DFT results

According to HSE06 on r²SCAN geometries, an O atom (bonded to 3 Ga; 3.06 Å from the defect) at an O vacancy (charge +2; the missing O was bonded to 3 Ga; nearest metals Ga at 1.9 Å, Ga at 2.2 Å, Ga at 2.8 Å, Ga at 3.0 Å and Ga at 3.3 Å) in indium gallium oxide (amorphous, 1 In per 5 Ga) (remark: such values missed their lab check; a learned potential made the glass; includes a lasting rearrangement of the glass) has a ¹⁷O quadrupolar coupling constant C_Q of 5.10 MHz.